crystal, symmetry, method, volume per atom [Å3/atom]
orthorhombic CsTaS4, #63, r2SCAN+rVV10, 27.5